Formula & Space group & System & Functional & Remark & Magnetic moment per atom [Bohr magnetons per atom] \\
\hline
tetragonal Cr$_{2}$Mn$_{3}$Al(110) surface & P4/mmm & 5.9 Å thick & r²SCAN & doubtful & 0.57 \\
tetragonal Mn$_{3}$Fe(100) surface & I4/mmm & 8.7 Å thick & PBEsol & doubtful & 0.35 \\
tetragonal Ir$_{4}$CoAl$_{5}$(110) surface & P4/mmm & 8.4 Å thick & HSE06 & - & 0.06 \\
monoclinic CoCr$_{2}$Se$_{4}$(001) surface & C2/m & 16.3 Å thick & PBEsol & - & 0.97 \\
GdIn & R-3m & - & AM05+U & - & 3.60 \\
tetragonal CrPO$_{5}$ & P4/n & - & optPBE-vdW & - & 0.14 \\
VSn2 & - & (0001) film, about 7 Å thick, with Pb for the outermost Sn & WC & - & 0.96 \\
MnS2O6F2 & P-3 & sheet, 3 layers & mTASK & - & 0.45 \\
monoclinic Na$_{2}$Cu$_{2}$CrTe$_{4}$(010) surface & C2/m & 7.9 Å thick & LDA & - & 0.33 \\
tetragonal La$_{3}$Fe$_{2}$B$_{2}$N$_{3}$(100) surface & I4/mmm & 3.6 Å thick & LDA & - & 0.50 \\
monoclinic Ni$_{7}$RhPd$_{2}$ & C2 & - & r2SCAN+rVV10 & - & 0.71 \\
tetragonal MgFe$_{4}$Sn$_{6}$(001) surface & I$\bar{4}$2m & 9.5 Å thick & r²SCAN & - & 0.95 \\